DFT results

crystal & system & theory & TS distance between the H and F atoms that become bonded [Å] & TS distance between the W and N atoms that become bonded [Å] & d(N–H) at the TS (bond cleaved) [Å] & d(W–F) at the TS (bond cleaved) [Å] & lower limit of the transition-state imaginary frequency [cm^-1] \\
\hline
TiN(111) with a full monolayer of NH in the next-layer N positions & reaction N-H* + WF6 → N-WF5* + HF (first ligand exchange), lateral cell area of 0.93 nm² & r²SCAN+rVV10 & 1.00 & 1.98 & 1.51 & 2.83 & 80 \\